DFT results

When Hf2Pt2Sn (#127) is calculated with r²SCAN, the perceptual lightness L* is 79, the color coordinate a* is 1, the b* is 0.00 and the CIELAB chroma C* is 1. When ScCuBi2 (#129) is calculated with r²SCAN, the width of the energy range where the principal components of Re ε differ in sign is 0.00 eV and the average interband ε₂ between 800 and 2500 nm is 35. When Zr2CuGa3 (#194) is calculated with r²SCAN, the spectral reflectance R(λ) at 450 nm is 48 %, the spectral reflectance R(λ) at 550 nm is 52 %, the spectral reflectance R(λ) at 633 nm is 52 % and the spectral reflectance R(λ) at 650 nm is 51 %. When C7H15NO5 (#4) is calculated with r2SCAN+rVV10, the n-type DOS effective mass is 4.5 mₑ, the NC (300 K) is 2.4e+20 cm^-3, the energy separation between the two lowest conduction bands is 0.04 eV, the density-of-states mass md* for holes is 28 mₑ, the effective density of states at the valence band edge at 300 K is 3.6e+21 cm^-3 and the valence-band separation Ev1 − Ev2 is 0.00 eV.